First-principles data

A Cl atom (in Cl2Ti; bonded to Ti) of the adsorbed product of the step TiCl3* → TiCl2* + Cl* (earlier: TiCl4 dissociates at its bond to Cl) on adsorbate-free Ir(111) (coverage 0.98 per nm²) was studied in r2SCAN+rVV10 (remark: the product may have lower forms), where its Cl–Ti bond length equals 2.22 Å and its height z (z = 0 at the top heavy atom of the adsorbate-free surface) equals 3.5 Å. A Cl atom (bonded to Ti, and to Mo of the surface) of intact adsorbed TiCl4 on Mo(110) with half a monolayer of O adsorbed at three-fold hollows in a (2×1) pattern (coverage 0.89 per nm²) was studied in r2SCAN+rVV10 (remark: partly dissociated, with a bond stretched by over 18%; at best metastable, as a reacted form is lower), where its Cl–Ti bond length equals 2.36 Å, its Cl(adsorbate)-Mo(surface) bond distance equals 2.68 Å and its height z (z = 0 at the top heavy atom of the adsorbate-free surface) equals 1.3 Å.